DFT results

BEEF-vdW, on RPBE's structures run on Ti2PdCu2 [P4/nmm], (110) surface finished: E_ads of CO (BEEF-vdW) = -2.54 eV